Calculated properties

Compound & System & Theory & Remark & Removal energy (at the easiest site found, with any ligands taken from the surface) [eV] \\
\hline
initially bare NiAl(110), after adsorbing 17.3 N per nm² & removal of one surface atom as Ni(g), 0.92 nm² cell & rev-vdW-DF2//r2SCAN+rVV10 & not checked against measurements; a rebuilt layer, which a real surface needn't reach; an upper bound & 4.79 \\
H-terminated Si$_{0.5}$Ge$_{0.5}$(100)-(2×1) (one H per dimer atom) after adsorption of 1.6 O atoms/nm² & removal of one surface atom as SiO(g), 1.23 nm² cell & RPBE//r2SCAN+rVV10 & not checked against measurements; a rebuilt layer, which a real surface needn't reach; an upper bound; one random arrangement of the alloy & 3.20 \\
originally pristine wurtzite-type ZnO(10$\bar{1}$0) surface carrying 4.5 H adatoms per nm² & removal of one surface atom as H2O(g), 1.34 nm² cell & rev-vdW-DF2//r2SCAN+rVV10 & not checked against measurements; an upper bound & 1.24 \\
I-covered Cu(111) at a coverage of 4.6 I atoms/nm², starting from the clean surface & removal of one surface atom as CuI2(g), 0.66 nm² cell & rev-vdW-DF2//r2SCAN+rVV10 & not checked against measurements; an upper bound & 4.74 \\
OH/4H-SiC(0001) (one adsorbate on each top Si) after OH → F substitution at 1.0 nm⁻² & removal of one surface atom as SiF(g), 0.98 nm² cell & RPBE//r2SCAN+rVV10 & not checked against measurements; an upper bound; on the hexagonally stacked one of this polytype's two terraces; the starting surface has a lower form & 8.38 \\
initially bare Ru(0001), after adsorbing 15.9 O per nm² & removal of one surface atom as RuO3(g), 0.76 nm² cell & rev-vdW-DF2//r2SCAN+rVV10 & not checked against measurements; an upper bound & 5.25 \\
S-covered Al(110) at a coverage of 13.3 S atoms/nm², starting from the clean surface & removal of one surface atom as Al(g), 0.90 nm² cell & rev-vdW-DF2//r2SCAN+rVV10 & not checked against measurements; a rebuilt layer, which a real surface needn't reach; an upper bound & 4.05 \\
HCl/a-InGaZnO$_4$ (coverage 12.0 nm⁻², clean starting surface) & removal of one surface atom as ZnCl2(g), 1.16 nm² cell & r2SCAN+rVV10 & not checked against measurements; a rebuilt layer, which a real surface needn't reach; an upper bound; one patch of a glass that a learned potential made & 1.89 \\
initially bare AlN(10-10), after adsorbing 3.2 HBr per nm² & removal of one surface atom as NH3(g), 0.93 nm² cell & HSE06//r2SCAN+rVV10 & not checked against measurements; an upper bound & 5.66 \\
Br-covered Mo(110) at a coverage of 3.6 Br atoms/nm², starting from the clean surface & removal of one surface atom as Mo(g), 0.84 nm² cell & r2SCAN+rVV10 & not checked against measurements; an upper bound & 7.22 \\
restructured a-Al$_2$O$_3$ with OH groups after adsorption of 3.6 HF molecules per nm² & removal of one surface atom as H2O(g), 1.11 nm² cell & r2SCAN+rVV10 & not checked against measurements; a rebuilt layer, which a real surface needn't reach; an upper bound; one patch of a glass that a learned potential made & 0.88 \\
initially bare Ag(111), after adsorbing 3.5 Cl per nm² & removal of one surface atom as Ag(g), 0.86 nm² cell & rev-vdW-DF2//r2SCAN+rVV10 & not checked against measurements; an upper bound & 3.09 \\
initially unpassivated, dimerized diamond (100) in the symmetric (2×1) structure, after adsorbing 7.9 fluorine atoms per nm² & removal of one surface atom as CF4(g), 1.01 nm² cell & r2SCAN+rVV10 & not checked against measurements; an upper bound; r2SCAN+rVV10's magnetism here may be an artefact & 8.49 \\
originally adsorbate-free Si(100) with buckled dimer rows in p(2×2) order, with 3.4 HCl nm⁻² added by adsorption & removal of one surface atom as SiCl2(g), 1.18 nm² cell & HSE06//r2SCAN+rVV10 & not checked against measurements; an upper bound & 5.36 \\
TiN(111), with a full layer of O in the places of the next N & removal of one surface atom as Ti(g), 0.93 nm² cell & rev-vdW-DF2//r2SCAN+rVV10 & not checked against measurements; an upper bound & 9.11 \\
rearranged form of bare monoclinic HfO2(001), after adsorbing 8.5 HBr per nm² & removal of one surface atom as H2O(g), 1.05 nm² cell & RPBE//r2SCAN+rVV10 & not checked against measurements; a rebuilt layer, which a real surface needn't reach; an upper bound & 0.82 \\
initially clean Ge(100)-p(2×2) with buckled dimers after adsorption of 1.6 H atoms per nm² & removal of one surface atom as GeH(g), 1.28 nm² cell & RPBE//r2SCAN+rVV10 & not checked against measurements; an upper bound & 4.12 \\
fluorinated rutile SnO$_2$(110) surface (4.7 terminal and 4.7 bridging F per nm²) after adsorption of 3.1 HF per nm² & removal of one surface atom as H2O(g), 1.29 nm² cell & r2SCAN+rVV10 & not checked against measurements; a rebuilt layer, which a real surface needn't reach; an upper bound; sensitive to the slab's thickness & 2.12 \\
H-covered Ni(110) at a coverage of 8.8 H atoms/nm², starting from the clean surface & removal of one surface atom as Ni(g), 0.68 nm² cell & rev-vdW-DF2//r2SCAN+rVV10 & not checked against measurements; an upper bound; its electronic state is in doubt & 5.15 \\
initially clean bixbyite Y$_2$O$_3$(111) with 1.5 O atoms per nm² each replaced by 2 Cl & removal of one surface atom as YCl3(g), 1.94 nm² cell & HSE06//r2SCAN+rVV10 & not checked against measurements; an upper bound & 7.35 \\
MoS$_2$ nanosheet one layer thick, carrying 5.7 H adatoms per square nanometre & removal of one surface atom as SH(g), 1.40 nm² cell & RPBE//r2SCAN+rVV10 & not checked against measurements; an upper bound; this coverage is unstable against its neighbours, or a lower structure was missed & -0.43 \\
initially bare rutile TiO2(110), after adsorbing 1.7 HBr per nm² & removal of one surface atom as H2O(g), 1.15 nm² cell & rev-vdW-DF2//r2SCAN+rVV10 & not checked against measurements; an upper bound; sensitive to the slab's thickness & 2.85 \\
reconstructed bare β-Ga$_2$O$_3$(010) after substitution of F for O (2.9 O sites per nm², 2 F per site) & removal of one surface atom as GaF3(g), 1.37 nm² cell & r2SCAN+rVV10 & not checked against measurements; a rebuilt layer, which a real surface needn't reach; an upper bound & 6.82 \\
α-quartz SiO2(0001) with 9.7 geminal silanols per nm², after adsorbing 4.2 HCl per nm² & removal of one surface atom as H2O(g), 1.44 nm² cell & rev-vdW-DF2//r2SCAN+rVV10 & not checked against measurements; an upper bound & 0.95 \\